DFT results

* Hf2Mn [Fd-3m]: r2SCAN net moment 0.00 μB per atom
* Ta6W3Ru [P21/m]: r2SCAN mean Bader charge (Ta) 0.60 e, mean Bader charge (W) -0.75 e, mean Bader charge (Ru) -1.33 e
* ordered Cd0.5Zn0.5O [Pc]: r2SCAN field gradient Vzz (Cd) 7.25 ×10²¹ V/m², field gradient's asymmetry (Cd) 0.97, field gradient Vzz (Zn) 5.33 ×10²¹ V/m², field gradient's asymmetry (Zn) 0.30, quadrupole coupling size (Zn) 15.7 MHz, highest NQR line (Zn) 4.63 MHz
* CaHgF5 [C2/c]: r2SCAN mean electron mass 8.60 electron masses